Simulation summary

r2SCAN predicts that the (0001) face of β-AgBiSe2 (terminated by half a layer of Ag, with Se beneath) has a Δz of surface Ag (positive away from the slab center) of -0.89 Å.
r2SCAN predicts that the (110) face of type-I clathrate Si (terminated by half a layer of Si, with Si and 2 Si beneath) has a Δz of surface Si (positive away from the slab center) of 0.35 Å.
r2SCAN predicts that the (011) surface of Lu2Si2O7 (P21/c) (ending in O over Lu, O and O) has a Δz of surface O (positive away from the slab center) of 0.12 Å.
r2SCAN+U predicts that the (100) face of scandium vanadium oxide Sc2V2O7 (P-1) (terminated by half a layer of O, with O and V beneath) has a Δz of surface O (positive away from the slab center) of 0.09 Å.
r2SCAN+rVV10 predicts that the (131) surface of Ca5SnTe6 (C2/m) (ending in Ca5SnTe6 over Ca5SnTe6) has a Δz of surface Ca (positive away from the slab center) of -0.12 Å, a Δz of surface Te (positive away from the slab center) of 0.06 Å and a Δz of surface Sn (positive away from the slab center) of -0.10 Å.
r2SCAN+rVV10 predicts that the (101) face of Sr4SeS3 (C2/m) (Sr4SeS3-terminated, with Sr4SeS3 beneath) has a Δz of surface Sr (positive away from the slab center) of -0.06 Å, a Δz of surface S (positive away from the slab center) of -0.02 Å and a Δz of surface Se (positive away from the slab center) of 0.09 Å.
r2SCAN gives the (010) face of Fe-Ni compound Fe2Ni (Cmcm) (FeNi-terminated, with 2 Fe beneath) a Δz of surface Ni (positive away from the slab center) of -0.16 Å and a Δz of surface Fe (positive away from the slab center) of 0.06 Å.
r2SCAN predicts that the (10-10) face of Ca-Hg compound CaHg2 (P6/mmm) (Hg-terminated, with Ca beneath) has a Δz of surface Hg (positive away from the slab center) of 0.16 Å.